4H-carborundum, C–Mg defect pair ($\mathrm{C_{i}}$–$\mathrm{Mg_{Si}}$), 4H polytype, charge 0, C1 symmetry, local vibrational mode: the 2nd highest of 2, an asymmetric Si-C-Si stretch, in a phonon gap; RPBE at r²SCAN's lattice (remark: its lab check passed, but had no case like this; the structure may be metastable in r2SCAN); harmonic frequency ω 701 cm^-1